First-principles data

clean (110) surface of tungsten, reaction [C4H10N]* + MoCl5 → Cl* + [C4H10N]MoCl4* at a full inhibitor layer of butylamine (bound by BuNH2 → C4H10N* + ½ H2; 6.1 per nm²), less one molecule per cell,, 1.48 nm² supercell, gas pressure 10 Pa by transition-state theory on rev-vdW-DF2//r2SCAN+rVV10 (remark: not checked against measurements; from a constrained structure, not a true saddle; the adsorbed precursor is ionized, so this holds only at about one per cell; the rate leaves out the wait in a deeper state, so may be far too fast; the top may be a constrained point on the way into the layer; with estimated vibrations) -> base-10 logarithm of the per-site net rate in s⁻¹ at 250 °C, assuming no competing reactions 2.7, base-10 logarithm of the per-site net rate in s⁻¹ at 400 °C, assuming no competing reactions 2.2, base-10 logarithm of the per-site net rate in s⁻¹ at 550 °C, assuming no competing reactions 1.4
AlN(0001) with 0.75 ML NH2 + 0.25 ML NH3 on the surface Al atoms, reaction N-H* + RuCpEt(CO)2 → N-Ru(C5H5)(CO)2* + C2H6 (RuCpEt(CO)2 = dicarbonyl(cyclopentadienyl)(ethyl)ruthenium), 1.00 nm² supercell, gas pressure 10 Pa by transition-state theory on r2SCAN+rVV10 (remark: this method missed its lab check on sticking probabilities; a lower path may exist; the polar slab has an unscreened field; with estimated vibrations) -> base-10 logarithm of the per-site net rate in s⁻¹ at 150 °C, assuming no competing reactions -26.5, base-10 logarithm of the per-site net rate in s⁻¹ at 250 °C, assuming no competing reactions -21.5, base-10 logarithm of the per-site net rate in s⁻¹ at 350 °C, assuming no competing reactions -18.0, base-10 logarithm of the per-site net rate in s⁻¹ at 450 °C, assuming no competing reactions -15.5
amorphous Ta2O5 with 4.7 OH per nm², reaction Ru(tmm)(CO)3 → Ru(tmm)(CO)2* + CO (Ru(tmm)(CO)3 = tricarbonyl(trimethylenemethane)ruthenium) at a full inhibitor layer of ethanol (bound by EtOH + OH* → C2H5O* + H2O; 4.7 per nm²), 1.27 nm² cell, gas at 10 Pa by transition-state theory on rev-vdW-DF2//r2SCAN+rVV10 (remark: not checked against measurements; a surface atom is drawn up, over an unknown barrier; from a constrained structure, not a true saddle; one patch of a glass that a learned potential made; the final products' energy is unknown; the slab has a lower form; with estimated vibrations) -> base-10 logarithm of the per-site net rate in s⁻¹ at 150 °C, assuming no competing reactions -39.7, base-10 logarithm of the per-site net rate in s⁻¹ at 250 °C, assuming no competing reactions -32.3, base-10 logarithm of the per-site net rate in s⁻¹ at 350 °C, assuming no competing reactions -27.2
bare Ru(0001), reaction [C6H17N2Si]* + Ru(EtCp)2 → EtCp* + [C6H17N2Si]Ru(EtCp)* (Ru(EtCp)2 = bis(ethylcyclopentadienyl)ruthenium) at a full inhibitor layer of bis(dimethylamino)dimethylsilane (bound by SiMe2(NMe2)2 → SiC6H17N2* + ½ H2; 1.9 per nm²), 1.57 nm² cell, gas at 10 Pa by transition-state theory on rev-vdW-DF2//r2SCAN+rVV10 (remark: not checked against measurements; a structure isn't fully relaxed; from a constrained structure, not a true saddle; the final products' energy is unknown; with estimated vibrations) -> base-10 logarithm of the per-site net rate in s⁻¹ at 150 °C, assuming no competing reactions -47.8, base-10 logarithm of the per-site net rate in s⁻¹ at 250 °C, assuming no competing reactions -39.0, base-10 logarithm of the per-site net rate in s⁻¹ at 350 °C, assuming no competing reactions -33.0
amorphous WO3 slab with a surface OH density of 4.1 per nm², modeling the native oxide on tungsten, reaction O-H* + Ru(tmm)(CO)3 → O-Ru(CO)3(tmm·H)* (Ru(tmm)(CO)3 = tricarbonyl(trimethylenemethane)ruthenium), 1.46 nm² supercell, gas pressure 10 Pa by transition-state theory on HSE06-D3(BJ)//r2SCAN+rVV10 (remark: r2SCAN+rVV10 missed its lab check on sticking probabilities; one patch of a glass that a learned potential made; the product can fall back, so it assumes a further step that takes 1 s) -> base-10 logarithm of the per-site net rate in s⁻¹ at 150 °C, assuming no competing reactions -2.9, base-10 logarithm of the per-site net rate in s⁻¹ at 250 °C, assuming no competing reactions -4.8, base-10 logarithm of the per-site net rate in s⁻¹ at 350 °C, assuming no competing reactions -6.2, base-10 logarithm of the per-site net rate in s⁻¹ at 450 °C, assuming no competing reactions -7.3
TiN (100), bare, reaction Ru(EtCp)(dmpd) → Ru(EtCp)* + dmpd* (Ru(EtCp)(dmpd) = (2,4-dimethylpentadienyl)(ethylcyclopentadienyl)ruthenium) at a full inhibitor layer of butanal (bound by butanal → C4H7O* + ½ H2; 5.6 per nm²), 1.78 nm² supercell, gas pressure 10 Pa by transition-state theory on rev-vdW-DF2//r2SCAN+rVV10 (remark: not checked against measurements; a surface atom is drawn up, over an unknown barrier; from a constrained structure, not a true saddle; the final products' energy is unknown; the inhibitors move aside, over an unknown barrier; with estimated vibrations) -> base-10 logarithm of the per-site net rate in s⁻¹ at 150 °C, assuming no competing reactions -90.5, base-10 logarithm of the per-site net rate in s⁻¹ at 250 °C, assuming no competing reactions -73.5, base-10 logarithm of the per-site net rate in s⁻¹ at 350 °C, assuming no competing reactions -61.9
disordered RuO2 layer on Ru(0001), with 3.8 OH per nm² (a model of ruthenium's native oxide), reaction Ru(tmm)(CO)3 → Ru(tmm)(CO)2* + CO (Ru(tmm)(CO)3 = tricarbonyl(trimethylenemethane)ruthenium) at a full inhibitor layer of bis(dimethylamino)dimethylsilane (bound by SiMe2(NMe2)2 + H* → SiC4H12N* + C2H7N; 1.9 per nm²), 1.57 nm² cell, gas at 10 Pa by transition-state theory on rev-vdW-DF2//r2SCAN+rVV10 (remark: not checked against measurements; a spectator ligand has slipped on or left its metal; from a constrained structure, not a true saddle; its electronic state is in doubt; one patch of a glass that a learned potential made; the constraint may raise the top; the true top may be higher; with estimated vibrations) -> base-10 logarithm of the per-site net rate in s⁻¹ at 150 °C, assuming no competing reactions -31.3, base-10 logarithm of the per-site net rate in s⁻¹ at 250 °C, assuming no competing reactions -25.6, base-10 logarithm of the per-site net rate in s⁻¹ at 350 °C, assuming no competing reactions -21.6
methylated a-SiO2 slab modeling SiOCH, bearing 2.8 Si-CH3 groups and 1.4 OH groups per nm², reaction O-[C4H12NSi]* + Ru(dmpd)2 → O-Ru(dmpd)* + [C4H12NSi]dmpd (Ru(dmpd)2 = bis(2,4-dimethylpentadienyl)ruthenium) at a full inhibitor layer of bis(dimethylamino)dimethylsilane (bound by SiMe2(NMe2)2 + H* → SiC4H12N* + C2H7N; 0.7 per nm²), 1.45 nm² supercell, gas pressure 10 Pa by transition-state theory on ωB97M-V//r2SCAN+rVV10 (remark: not checked against measurements; from a constrained structure, not a true saddle; one patch of a glass that a learned potential made; the final products' energy is unknown; the slab may have a lower form; with estimated vibrations) -> base-10 logarithm of the per-site net rate in s⁻¹ at 150 °C, assuming no competing reactions -51.6, base-10 logarithm of the per-site net rate in s⁻¹ at 250 °C, assuming no competing reactions -41.9, base-10 logarithm of the per-site net rate in s⁻¹ at 350 °C, assuming no competing reactions -35.3